H interstitial near the amorphous Al2O3/amorphous SiO2 interface, depth of 2.5 Å in amorphous Al2O3 from interface 2, 1 O neighbor(s) in charge state +1, 2 Al neighbor(s) in charge state -1 | HISS (remark: one site in one model; shallow levels aren't counted; its depth differs with its charge) | stable charge state q at EF = EV (amorphous Al2O3): 1 e | stable charge state at the CBM of amorphous Al2O3: -1 e